| formula | system | method | remark | forward barrier from the adsorbed state [eV] | transition-state energy relative to the separated reactants [eV] | reverse activation energy relative to the adsorbed products [eV] |
|---|---|---|---|---|---|---|
| SiO2(101) (α-cristobalite, 4.9 single silanols/nm²) | reaction O-BH2* + H2O → O-BH(OH)* + H2 (co-reactant's ligand exchange; following O-H* + BH3 → O-BH2* + H2; the grafted B is bonded to one O of the surface), 1.63 nm² supercell | r²SCAN+rVV10 | this method missed its lab check on barriers | 0.76 | -0.18 | 1.27 |